Simulation summary

a free-standing (011) film of 8 cation layers cut from non-polar orthorhombic (Pbcn) Hf0.5Zr0.5O2, indexed on a 4.9 × 5.7 × 5.2 Å cell, Hf and Zr in alternate planes, with 2 H2O taken up on each face per 38 Å² cell by LDA on r2SCAN+rVV10 geometries (remark: not checked against measurements; it may have no barrier to the lower form; sensitive to the arrangement of H; only metastable) -> absolute electrostatic potential energy difference between the vacuum regions on either side of the slab 0.12 eV